Simulation summary

At the r2SCAN+rVV10 level, a surface Ge atom (bonded to 3 Si, and to Si of the adsorbate; 0.5 Å below the adsorbate-free surface's top heavy atom) beside reacted SiHCl3 (split into Cl2HSi (on Ge) and Cl (on Si)) on bare Si0.5Ge0.5(100), with buckled dimers (p(2×2)) (coverage 0.82 per nm²) (remark: one random arrangement of the alloy; other products may be lower) shows a shortest Ge–Si bond of 2.40 Å, a longest Ge–Si bond of 2.45 Å and a Ge(surface)-Si(adsorbate) bond distance of 2.36 Å.